First-principles data

CaBa₃P₂Br₂ (Cm, No. 8) by DFT (r2SCAN) => shear modulus 15 GPa, Young's modulus 39 GPa
Ga2Ti5N3 (R-3m) by DFT (PBEsol) => shear modulus 123 GPa, Young's modulus 302 GPa